Calculated properties

An O atom (neighbours Ga at 1.84 Å (which has 4 O), In at 2.11 Å (5 O), In at 2.14 Å (5 O)) in amorphous InGaZnO4 (defect-free, quenched sample 3, 1 eV broadening, energy scale calibrated to ZnO's measured peak) was studied in r2SCAN with a full core hole (remark: not checked against measurements; a learned potential made the glass), where its O K-edge absorption cross section at the 1st of 3 peaks equals 0.69 Mb, its O K-edge absorption cross section at the 2nd of 3 peaks equals 0.90 Mb and its σ_abs at the 3rd of 3 O K-edge peaks equals 0.49 Mb.